Simulation summary

crystal & space group & method & bulk modulus K [GPa] \\
\hline
monoclinic ordered MgGeP$_{1.5}$As$_{0.5}$ & C2 & PBEsol & 65 \\
monoclinic Hf$_{3}$Sr$_{2}$S$_{8}$ & C2/m & PET-MAD-S 1.6 (machine-learned potential) & 56 \\
orthorhombic SnMoTi$_{2}$ & Ama2 & PBEsol & 157 \\
monoclinic WTaGe$_{2}$Si$_{2}$ & C2/m & PET-MAD-S 1.6 (machine-learned potential) & 166 \\
rhombohedral P$_{4}$Te$_{3}$ & R-3m & PET-OMAD-S (machine-learned potential) & 65 \\
tetragonal Ru$_{2}$SrGeAs & I4mm & HSE06 & 88 \\
rhombohedral CdCaSe$_{2}$ & R-3m & PBEsol & 60 \\
tetragonal Ni$_{4}$Ti & I4/m & HSE06 & 205 \\
monoclinic AgLuSrSe$_{3}$ & C2/m & PBEsol & 57 \\
BAl3SbAs3 & P3m1 & PET-OMAD-S (machine-learned potential) & 69 \\
Rb2CaMgF6 & Fm-3m & SevenNet-l3i5+D3(BJ) (machine-learned potential) & 59 \\
hexagonal NiRuV & P-6m2 & HISS & 277 \\
monoclinic ZnMg$_{2}$I$_{6}$ & C2/m & rVV10 & 21 \\
hexagonal Al$_{3}$CdLa$_{3}$Ge$_{2}$ & P-62m & PBEsol & 72 \\
orthorhombic Rh$_{3}$Ni$_{3}$Sc$_{2}$B$_{4}$ & Cmmm & HSE06 & 229 \\
trigonal GaNaSbH & P3m1 & SevenNet-l3i5+D3(BJ) (machine-learned potential) & 30 \\
monoclinic CaSr$_{5}$O$_{6}$ & C2/m & PET-MAD-S 1.6 (machine-learned potential) & 92 \\
Hf2CrN & R-3m & PET-OMat-S (machine-learned potential) & 120 \\
Sc6Ag4AlIn & I4/mmm & PBEsol & 87 \\
vacancy-ordered double perovskite Cs2TeCl6 & Fm-3m & PBEsol & 11 \\
Ba₄AsBr₅ & Immm, #71 & PBEsol & 23 \\
Nb3MoRu2 & P4/mmm & HSE06 & 251 \\
CaMgScIn & F-43m & PET-OMAD-S (machine-learned potential) & 45 \\
orthorhombic ordered ScZrSi$_{1.5}$Ge$_{0.5}$As$_{2}$ & Fmm2 & PET-MAD-S 1.6 (machine-learned potential) & 94 \\